DFT results

Calculations on the (10-11) surface plane of N2SeZr2 (P63/mmc) (d_slab = 6.1 Å) with GGA-PBEsol yield an ionisation energy of 5.79 eV.

Calculations on the (100) surface plane of Co2Ge3O8 (C2/m) (d_slab = 4.8 Å) with HSE yield an ionisation energy of 6.07 eV.

With GGA-PBEsol, we obtain for the (010) surface plane of Pb3S2Se (P21/m) (d_slab = 8.4 Å) an ionisation energy of 4.63 eV.

With GGA-PBEsol, we obtain for the (010) surface plane of Br2ClRb (Cm) (d_slab = 5.1 Å) an ionisation energy of 6.58 eV.

With r2SCAN+D3(BJ), we obtain for an atomically thin sheet of GaIn7Se8 (R3m) (thickness 1 layer) (remark: doubtful) an ionisation energy of 6.24 eV.

Calculations on the (11-20) surface plane of Bi2Cs5Cu (R-3m) (d_slab = 6.4 Å) with r²SCAN yield an ionisation energy of 1.52 eV.

Calculations on the (100) surface plane of In2S4Te (I4/m) (d_slab = 7.3 Å) with GGA-PBEsol yield an ionisation energy of 5.90 eV.

Calculations on the (010) surface plane of Cd2Mg2STe3 (Cm) (d_slab = 11.1 Å) with r²SCAN yield an ionisation energy of 5.86 eV.

With HISS, we obtain for the (010) surface plane of Ba2BiNbO6 (C2/m) (d_slab = 6.0 Å) an ionisation energy of 6.81 eV.

Calculations on the (100) surface plane of AlIn4Sb5 (I-4m2) (d_slab = 9.1 Å) with HSE yield an ionisation energy of 4.97 eV.

With TASK, we obtain for the (11-20) surface plane of Cl6IrMgRb (P312) (d_slab = 6.3 Å) an ionisation energy of 6.60 eV.

With HISS+SOC, we obtain for the (100) surface plane of Cu2GaInSe2Te2 (C2) (d_slab = 8.8 Å) an ionisation energy of 5.40 eV.

Calculations on the (100) surface of In3Al2Sb5 (Imm2) (4.5 Å film) with r²SCAN yield an ionisation energy of 5.16 eV.

With SG4, we obtain for the (100) surface of Hg3STe2 (Cmc21) (6.7 Å film) an ionisation energy of 5.27 eV.

With HSE03, we obtain for a (11-20) film of Mg2PbS3 (about 8 Å thick (on the ordered crystal's own axes), with Hg for the outermost Pb) an ionisation energy of 6.30 eV.

Calculations on an atomically thin sheet of AgCF3O3S (R-3) (layer count 2) with PBEsol+D3(BJ) yield an ionisation energy of 6.20 eV.